Computed values

Calculations on Al2CS (P3m1, no. 156) with GW (G0W0@PBE) yield a calculated smallest direct gap of 3.156 eV.
With DFT-PBEsol, we obtain for Ta3Nb3Ga4 (Amm2) a density of electronic states g(E) within roughly 0.2 eV on either side of the Fermi level of 0.366 states/eV per atom.
With DFT-r2SCAN, we obtain for barium bismuth tantalum sulfide (Ba2BiTaS6) (Fm-3m, no. 225) a hole effective mass (harmonic mean over directions) of 0.602 m_e.
Calculations on clausthalite (lead(II) selenide) (-0.8% uniaxial strain along [110]) with DFT (LDA) yield an E_strain of 0.136 meV per atom and a uniaxial stress (tension positive) of -0.323 GPa.
With DFT-PBE, we obtain for intermetallic PtNiCu2Al4 (Pmmm, no. 47) (-2% biaxial strain in the (001) plane) a calculated E_g of 0.0 eV.
Calculations on Sr2SeCl2 (Ibam, no. 72) with PET-MAD-S 1.6+D3(BJ) (machine-learned potential) yield a lowest zone-center optical phonon frequency (negative if imaginary) of -53.87 1/cm.
Calculations on D022 niobium trialuminide (+0.75% biaxial strain in the (001) plane) with MACE-MPA-0 (machine-learned potential) yield a volume of 16 Å³/atom.
With PET-OMat-S (machine-learned potential), we obtain for ordered CdS0.5Te0.5 (P-4m2, no. 115) (remark: without LO-TO splitting) a maximum zone-center phonon frequency (no LO-TO splitting) of 221 1/cm.
With DFT-PBE, we obtain for manganese mononitride (MnN) (I-4m2, no. 119) (-0.75% biaxial strain in the (001) plane) a volume of 10 Å³/atom.
Calculations on ThIr (Cmcm) with DFT-r2SCAN yield a density of electronic states g(E) within roughly 0.2 eV on either side of the Fermi level of 0.557 states/eV per atom, an average band velocity magnitude at E_F of 6.491 10⁵ m/s, a VRH shear modulus G of 22.38 GPa, a modulus of elasticity (Hill average) of 63.73 GPa, an isotropic Poisson ratio (VRH) of 0.424 and a speed of sound (longitudinal, polycrystalline) of 3.358 km s⁻¹.
With GFN1-xTB (tight binding), we obtain for SnSi11 (R3) (remark: without LO-TO splitting) a maximum zone-center phonon frequency (no LO-TO splitting) of 461 1/cm.
With HSE06@PBE, we obtain for ordered Ga0.75Al0.25N (Pm, no. 6) (-2.25% biaxial strain in the (001) plane, other dimensions held) a calculated E_g of 3.8 eV. When Ga0.75Al0.25N (alloy, amorphous) is measured, the optical gap is 4.1 eV (film, from transmission cutoff near 300 nm, UV-visible transmission).
With DFT-PBE, we obtain for CsTiOSe (Pmm2) (remark: doubtful: it includes the strain energy of another functional's geometry) a formation energy from the elements of -1.5 eV per atom.
Calculations on ordered GaTe0.25Se0.25S0.5 (P3m1, no. 156) with PBE0 yield a calculated E_g of 1.8 eV.
Calculations on GaSc2BN4 (P3m1, no. 156) with PET-OMAD-S (machine-learned potential) yield a volume of 11 Å³/atom.
With DFT (LDA), we obtain for CdCl2-type cobalt dichloride (R-3m, no. 166) (-2.25% biaxial strain in the (0001) plane, other dimensions held) a highest spin magnetic moment among all atomic sites of 2.396 μB. Experiment gives unstrained CoCl2 (rhombohedral, R-3m) an ordered moment of 3.1 μB (for Co, neutron diffraction).